Computed values

Crystal; Symmetry; System; Theory; Smallest-magnitude principal value of the ¹⁴N hyperfine tensor [MHz]; Principal component of A(¹⁴N) with the second-largest magnitude [MHz]; A(¹⁴N) principal value (largest in magnitude) [MHz]; Core contribution to A_iso(¹⁴N) [MHz]
wurtzite AlN; P63mc; Ge on Al's site next to Li on Al's site, charge 0, spin 1/2, about Cs symmetry, nucleus: N with 4 Al at 1.89 to 1.90 Å, 2.88 Å from the atom with the most spin; DFT-HSE06; 0.95; 0.99; 8.45; -2.32